Simulation summary

La2OTh (P4/nmm) was studied in r2SCAN+rVV10, where its V/N equals 25.4 Å3/atom.
PbBi8Se (Imm2) was studied in r2SCAN+rVV10, where its V/N equals 34.2 Å3/atom.